Simulation summary

Crystal	Symmetry	System	Theory	Remark	Result
a-Ta<sub>3</sub>N<sub>5</sub>	-	one Ar atom, at the minimum-energy site of one simulation cell, centre 0.3 Å from the closest atom of the guest-free glass, closest contact Ar···Ta = 2.81 Å	r²SCAN+rVV10	not checked against measurements; a learned potential made the glass; bonds of the glass change	solution energy (from the free gas, negative if bound) 1.78 eV; zero-point correction to the solution energy 0.03 eV
amorphous La<sub>2</sub>O<sub>3</sub> with one added Ni atom	-	q = 0, average of the lowest-energy sites of the cells	r²SCAN+rVV10 on r²SCAN geometries	not checked against measurements; a learned potential made the glass; charge or spin leaves the guest in some cells; the glass settled further in some cells	solution energy (against bulk Ni) 0.95 eV; solution energy (against a free Ni atom) -3.89 eV
MoSi2	I4/mmm	interstitial O, most stable site, O next to 2 Si and 2 Mo, O taken from H2O with release of H2	RPBE on rescaled r²SCAN geometries	not checked against measurements	solution energy (without zero-point energy) 3.80 eV; solution energy (with zero-point energy from r2SCAN) 3.61 eV
RuAl	Pm-3m	Be on Ru's site, rich limits set by the pure elements or spontaneous vacancies, ignoring other compounds	DFT-r2SCAN	not checked against measurements	solution energy (Ru-rich, Be from bulk Be) 0.77 eV; solution energy (Al-rich, Be from bulk Be) -0.65 eV
a-SiOₓ, x = 1.5, with a single Ge interstitial	-	net charge +2, Fermi energy at midgap, cell average over ground-state sites	HSE06 on r²SCAN geometries	not checked against measurements; the glass is a bond-switching model	solution energy (against a free Ge atom) 1.53 eV
cubic TiC (titanium carbide)	Fm-3m	bound N–vacancy pair, with the vacancy on the C site,, vacancy creation plus N insertion beside 6 Ti, NH<sub>3</sub> dissociating to supply N and give off H<sub>2</sub>, removed C at the pure element's chemical potential	r²SCAN+rVV10 on rescaled r²SCAN geometries	not checked against measurements	solution energy (without zero-point energy) -1.37 eV; solution energy (with zero-point energy from r2SCAN) -1.79 eV
Ti2CN	I41/amd	Os on C's site, an ordered alloy	PBEsol on r²SCAN geometries	not checked against measurements	solution energy (against bulk Os and diamond) 7.88 eV
V2AlC	P63/mmc	N trapped at a vacancy of Al, N next to 2 Al and 2 V, including the vacancy's formation, N taken from NH3 with release of H2, removed Al referred to the pure element	RPBE on rescaled r²SCAN geometries	not checked against measurements	solution energy (without zero-point energy) 3.04 eV; solution energy (with zero-point energy from r2SCAN) 2.62 eV
orthorhombic ZrSi<sub>2</sub> (zirconium silicide)	Cmcm	Mn<sub>Zr</sub> center, rich limits from the elemental reference phases or the onset of spontaneous vacancy formation, neglecting secondary compound phases	RPBE on r²SCAN geometries	not checked against measurements	solution energy (Zr-rich, Mn from bulk Mn) 2.39 eV; solution energy (Si-rich, Mn from bulk Mn) 0.73 eV
PtAl2	Fm-3m	Re on Pt's site	RPBE on r²SCAN geometries	not checked against measurements	solution energy (against bulk Re and bulk Pt) 3.37 eV
cubic ZrC (zirconium carbide)	Fm-3m	Cd<sub>C</sub> center, rich limits from the elemental reference phases or the onset of spontaneous vacancy formation, neglecting secondary compound phases	DFT-r2SCAN	not checked against measurements	solution energy (Zr-rich, Cd from bulk Cd) 4.04 eV; solution energy (C-rich, Cd from bulk Cd) 5.18 eV
RhSi	Pnma	Ge on Si's site	PBEsol on r²SCAN geometries	not checked against measurements	solution energy (against bulk Ge and bulk Si) 0.67 eV